Computed values

| Compound | Case | Theory | Remark | Result |
|---|---|---|---|---|
| bixbyite In<sub>2</sub>O<sub>3</sub> | complex formed by Mo on the In site and an In monovacancy (Mo<sub>In</sub>–V<sub>In</sub>), charge +1, spin 1/2, on the In site with 6 O at a mean 2.18 Å and the In site with 6 O at a mean 2.19 Å, about C1 symmetry, nucleus: Mo with 6 O at 1.75 to 2.20 Å, part of the defect, 5.45 Å from the atom with the most spin | r2SCAN on HSE06 geometries | transition-metal guests' couplings missed their lab check; this charge is never the stable one | ⁹⁵Mo Fermi-contact hyperfine constant 0.03 MHz; molybdenum-95 axial hyperfine coupling b (A∥ = a + 2b) -0.03 MHz |
| Ge monovacancy in the vicinity of the Si<sub>0.5</sub>Ge<sub>0.5</sub>(001)/SiO<sub>2</sub> interface with Si<sub>0.5</sub>Ge<sub>0.5</sub> epitaxially strained to Si | distance into Si<sub>0.5</sub>Ge<sub>0.5</sub> from interface 2: 2.0 Å, first coordination shell of 1 Ge and 3 Si | TASK | one site in one model; one charge is only metastable; a nearby site is lower; a lower state of another sort isn't counted; the defect moves or rebonds away from this site; includes a wider rearrangement of the stack; not converged with the cell's size; the same calculation in HSE06 missed its lab check | -1/-2 trap level above the Si<sub>0.5</sub>Ge<sub>0.5</sub> valence band edge 0.75 eV |
| third transition state in the aqueous cleavage of the Si-O bond of Si(NH2)3-OSiH3 (a cluster model of silicon oxynitride) by H2F3⁻ | 3 further explicit waters, etchant at 1 mol/L, associative path; at this point: Si-O forms and H transfer | ωB97M-V/SMD//B3LYP-D4 | - | Si–O(leaving group) Wiberg bond index 0.63; intrinsic atomic orbital partial charge on the central silicon atom 1.81 e; IAO charge q(O) of the leaving atom -1.02 e; Wiberg bond index of the forming Si–O bond 0.12 |
| uncovered Re(0001) surface | reaction WF6 → WF5* + F* (dissociative adsorption), cell cross-section 1.05 nm² parallel to the surface | RPBE//r2SCAN+rVV10 | r2SCAN+rVV10 missed its lab check on barriers; a barrierless path may exist; a higher saddle may lie on the way; the saddle covers only a later part of the step | E<sub>a</sub> (relative to the path's starting point) -0.03 eV; E<sub>TS</sub> relative to separated reactants 0.84 eV; max(E<sub>j</sub> − E<sub>i</sub>) over all states i and later states j of the reaction path 0.87 eV |